DFT results

Formula & Space group & System & Theory & Remark & Result \\
\hline
tetragonal As2BaFe2 & - & - & r2SCAN & - & D(E) averaged from about 0.4 eV below to about 0.4 eV above EF 0.660 states/eV per atom \\
orthorhombic cerium nickel gallium arsenide (CeNi2GaAs) & Fmm2 & - & r²SCAN+rVV10+SOC & - & D(E) averaged from about 0.4 eV below to about 0.4 eV above EF 1.473 states/eV per atom \\
Hf6AlSiC4 & P-6m2 & neutral Si interstitial, 36-atom cell & PBE & - & D(E) averaged from about 0.4 eV below to about 0.4 eV above EF 0.253 states/eV per atom \\
rhombohedral copper aluminum telluride (CuAlTe2) & R3m & - & RPBE & - & D(E) averaged from about 0.4 eV below to about 0.4 eV above EF 0.122 states/eV per atom \\
trigonal hafnium titanium niobium nitride (HfTi2NbN4) & P3m1 & Bi substitutional on Ti (BiTi) (site 1 of 2), on 1 of 8 sublattice sites & WC & - & D(E) averaged from about 0.4 eV below to about 0.4 eV above EF 0.407 states/eV per atom \\
hexagonal titanium nickel silicide (TiNiSi) & P-62m & - & PBEsol & - & D(E) averaged from about 0.4 eV below to about 0.4 eV above EF 0.606 states/eV per atom \\
Ta3Nb2C5 & I4/mmm & B substituting for C (next to 4 Nb and 2 Ta), 20% B & r2SCAN & - & D(E) averaged from about 0.4 eV below to about 0.4 eV above EF 0.324 states/eV per atom \\
C11b CuHf2 & - & Mn substitutional on Hf (MnHf), on 1 of 18 sublattice sites & PBE & - & D(E) averaged from about 0.4 eV below to about 0.4 eV above EF 0.676 states/eV per atom; spin polarization near the Fermi level 10.78 %; total spin magnetic moment of the cell 3.502 μB; largest atomic spin magnetic moment 3.438 μB \\
Ta3Sn & Pm-3n & Hf substituting for Ta, 16.7% Hf & PBEsol & doubtful: the average over energy may be far from the value at the Fermi level itself, and can even change the other way & D(E) averaged from about 0.4 eV below to about 0.4 eV above EF 1.061 states/eV per atom \\
tetragonal MnCoGa2 intermetallic & I4/mmm & neutral Mn-on-Co antisite defect (MnCo), simulation box of 32 atoms & PBEsol & - & D(E) averaged from about 0.4 eV below to about 0.4 eV above EF 0.693 states/eV per atom; spin polarization near the Fermi level -1.28 %; total spin magnetic moment of the cell 0.881 μB; largest atomic spin magnetic moment 2.554 μB \\
δ-MoN & P63mc & Sn substitutional on Mo (SnMo) (site 2 of 2), 12.5% Sn doping & TPSS & - & D(E) averaged from about 0.4 eV below to about 0.4 eV above EF 0.505 states/eV per atom \\
C15 HfMo2 & - & neutral C interstitial (C_i), simulation box of 24 atoms & r2SCAN & - & D(E) averaged from about 0.4 eV below to about 0.4 eV above EF 0.551 states/eV per atom \\